According to r2SCAN ΔSCF on HSE06 geometries, an added Na atom (bonded to 6 O at 2.37 to 2.73 Å; 2.9 Å into the amorphous SiO2 from the interface) at interstitial Na (charge +1; 2.9 Å into the amorphous SiO2 from the interface) in a stack of SiO2 on Si3N4 (remark: atoms' shifts narrowly missed their lab check; one small model of the interface) has a difference of the Na 1s binding energy from that of gaseous NaCl (the solid's counted from the valence band maximum of amorphous Si3N4, and the gas's from the vacuum level) of -7.35 eV.